interstitial H in amorphous In-Ga-Zn oxide (In:Ga:Zn = 2:1:3), 162-atom sample no. 3
functional: HSE06 + transition-state theory with r2SCAN prefactors
remark: a learned potential made the glass; the activation energy is too high, to judge by measurements
log10 of the defect diffusion coefficient in cm²/s for charge state +1 at 100 °C: -16.5
log10 of the defect diffusion coefficient in cm²/s for charge state +1 at 200 °C: -13.2
log10 of the defect diffusion coefficient in cm²/s for charge state +1 at 300 °C: -11.1
log10 of the defect diffusion coefficient in cm²/s for charge state +1 at 400 °C: -9.6

interstitial H in amorphous Ga-Zn oxide (Ga:Zn = 1:5), mean over samples
functional: HSE06 (relaxed in HSE06) + transition-state theory with r2SCAN prefactors
remark: a learned potential made the glass; the activation energy is too high, to judge by measurements
log10 of the defect diffusion coefficient in cm²/s for charge state +1 at 100 °C: -18.4

O-vacancy defect in an a-Ga-Zn-O film composition of Ga:Zn = 2:1 (atomic), 168-atom sample no. 7
functional: HISS + transition-state theory with r2SCAN prefactors
remark: a learned potential made the glass; not checked against measurements; corrected for the glass's own relaxation
log10 of the defect diffusion coefficient in cm²/s for charge state +2 at 100 °C: -29.4
log10 of the defect diffusion coefficient in cm²/s for charge state +2 at 200 °C: -23.5
log10 of the defect diffusion coefficient in cm²/s for charge state +2 at 300 °C: -19.7
log10 of the defect diffusion coefficient in cm²/s for charge state +2 at 400 °C: -17.0

V_O in a-In-Ga-Zn-O (In:Ga:Zn = 10:1:1), 177-atom sample no. 1
functional: HISS + transition-state theory with r2SCAN prefactors
remark: a learned potential made the glass; not checked against measurements; a lower path may be missing
log10 of the defect diffusion coefficient in cm²/s for charge state +2 at 100 °C: -25.2
log10 of the defect diffusion coefficient in cm²/s for charge state +2 at 200 °C: -20.5
log10 of the defect diffusion coefficient in cm²/s for charge state +2 at 300 °C: -17.3
log10 of the defect diffusion coefficient in cm²/s for charge state +2 at 400 °C: -14.8